Simulation summary

formula, symmetry, theory, θD^el [K]
Zn3Pt, P-6m2, DFT-PBEsol, 274.1
AlAuBa2O4, P4/mmm, DFT-PBEsol, 324.3
AlCdAsS, R3m, DFT-PBEsol, 295.0
TiZrRa2O6, Fm-3m, PET-MAD-S 1.6 (machine-learned potential), 461.2
Sc2S2Te, P-3m1, DFT-PBEsol, 282.2
Ca2SrP2, P-3m1, DFT-PBEsol, 322.0
La2AsS, P4/mmm, DFT-r2SCAN, 305.5
Zn2Cd2S3Se, P3m1, DFT-PBEsol, 246.2
LiY2Mg, P4mm, DFT-PBEsol, 256.5
VNb2TaC4, Pmmm, DFT-PBEsol, 733.8
Pb2Ge3, C2/m, DFT-PBEsol, 182.2
AuCaAs, P-62m, PET-OMAD-S (machine-learned potential), 241.0
TiZrSb2, R-3m, DFT-PBEsol, 288.6
ZnIrMg, I4mm, DFT-PBEsol, 333.1
CdBe2SSe2, Cmc21, PBE0, 362.6
SnGeTiO6, P312, DFT-PBEsol, 639.8